DFT results

We ran r2SCAN+SOC on Sn6STe5 [No. 164] (remark: doubtful: the gap is so narrow that the bands may be crossed or inverted) and found that its theoretical Eg^dir is 0.099 eV.
We ran r2SCAN meta-GGA on YHfSb [No. 129] and found that its phonon contribution to the basal-plane electrical resistivity at room temperature is 28.75 uOhm cm, its c-axis electron-phonon resistivity at room temperature is 101.3 uOhm cm, its electron-phonon coupling strength λ is 0.342 and its electron mean free path (EMFP) at room temperature is 4.937 nm.
When Ta2TiAlN2 [P4/nmm] is calculated with DFT (PBEsol) (remark: without LO-TO splitting), the highest optical phonon frequency at Γ is 537 cm⁻¹.
We ran r2SCAN+rVV10 on ZrHfS3Te [P3m1] (-1% biaxial strain in the (0001) plane) and found that its atomic volume is 24.6 Å3/atom.
We ran M06-SX on Na2ThAs2 [P-3m1] and found that its theoretical Eg^dir is 2.242 eV.
When Cl3F [Cmc21] (at 6 GPa) is calculated with HSE06+BSE, the binding energy of the lowest zero-momentum exciton is 1.865 eV and the E_opt (first bright exciton) is 2.815 eV.
We ran HSE06+D3 on Bi2Se2IBr [Pm] (+0.8% uniaxial strain along [001]) and found that its softest optical mode frequency at q = 0 (negative if unstable) is 38.74 cm⁻¹.
When Ga2Al3P2N3 [No. 160] is calculated with mTASK, the density of states within about 0.2 eV of the Fermi energy is 0.032 states/eV per atom.
When Al6P3AsSb2 [No. 156] (uniaxially strained by +0.5% along [0001]) is calculated with r2SCAN meta-GGA, the elastic strain energy is 0.270 meV per atom and the stress along the uniaxial loading direction (positive for tension) is 0.731 GPa.
When NiCu2 [No. 63] is calculated with r2SCAN meta-GGA, the atomic volume is 11.1 Å3/atom.
We ran DFT (PBEsol) on scheelite-type BaWO4 [I41/a] (-2% biaxial strain in the (001) plane) and found that its atomic volume is 16.1 Å3/atom.
We ran DFT (PBEsol) on ZnSn2 [No. 225] (remark: without LO-TO splitting) and found that its highest optical phonon frequency at Γ is 121 cm⁻¹.
We ran PET-OMat-S (machine-learned potential) on Zn4TeS3 [P63mc] and found that its K0 is 59 GPa.
We ran DFT (PBEsol) on KPtO6I [No. 149] (remark: without LO-TO splitting) and found that its highest optical phonon frequency at Γ is 647 cm⁻¹.
We ran r2SCAN meta-GGA on W2IrRu [No. 139] and found that its theoretical bandgap is 0.00 eV.
We ran r2SCAN+D3(BJ) on CoAsO4 [C2/m] and found that its shortest As nearest-neighbour distance is 1.807 Å and its maximum first-shell As–neighbour separation r_max is 1.890 Å.
We ran HSE06 hybrid DFT on TiZrV2N4 [No. 156] (lattice parameters set to TiNbV2N4 values) and found that its density of states within about 0.2 eV of the Fermi energy is 0.339 states/eV per atom.
When In3AlAs4 [No. 156] (under biaxial strain of -0.75% in the (0001) plane) is calculated with r2SCAN+D3(BJ)-ATM, the atomic volume is 26.4 Å3/atom.
We ran BEEF-vdW on Sn2SSeTe2 [No. 6] and found that its formation enthalpy is -0.18 eV per atom.
We ran vdW-DF-C09 on potassium hexafluoroosmate(V) [No. 166] and found that its formation enthalpy is -2.34 eV per atom.
When ZrAl2Si [No. 139] is calculated with DFT-LDA, the atomic volume is 16.1 Å3/atom.
We ran PET-OMat-S+D3(BJ) (machine-learned potential) on CaSn2Se3 [No. 71] (under +1.5% shear between [001] and [010]) and found that its softest optical mode frequency at q = 0 (negative if unstable) is 47.35 cm⁻¹.
When TaTiWMo [No. 216] is calculated with r2SCAN meta-GGA, the electron-phonon coupling strength λ is 0.786 and the electron mean free path (EMFP) at room temperature is 4.128 nm.
When Al2Si2O7 [No. 12] is calculated with r2SCAN+D3(BJ)-ATM, the average electron effective mass is 0.43 mₑ.
When InGa3P3As [No. 38] is calculated with r2SCAN meta-GGA, the theoretical Eg^dir is 1.322 eV.
We ran r2SCAN meta-GGA on MgScIrPt [No. 216] and found that its atomic volume is 16.1 Å3/atom.
When TiPtZn [No. 164] is calculated with MACE-MPA-0 (machine-learned potential), the atomic volume is 15.5 Å3/atom.
We ran r2SCAN meta-GGA on Si5Ge3 [No. 8] and found that its Γ-point frequency of the computational cell's topmost phonon branch is 482.2 cm⁻¹ and its ΔH_mix from the P63/mmc end members Si and Ge is 10.54 meV per atom.
When Cs2NaIrCl6 [No. 225] (uniaxially strained by -0.8% along [110]) is calculated with r2SCAN+D3(BJ), the elastic strain energy is 0.209 meV per atom and the stress along the uniaxial loading direction (positive for tension) is -0.320 GPa.
We ran PET-OMAD-S (machine-learned potential) on AgAuSn [No. 166] and found that its formation enthalpy is -0.06 eV per atom.
When CsRhTe2 [No. 166] is calculated with PET-OMat-S (machine-learned potential), the G_Hill is 19.39 GPa, the Hill-averaged Young's modulus is 50.20 GPa, the C11 is 85.22 GPa, the C12 is 31.62 GPa, the C13 is 21.68 GPa and the C33 is 56.41 GPa.
When SrPtPdZn [No. 160] is calculated with HISS+SOC, the theoretical bandgap is 0.00 eV.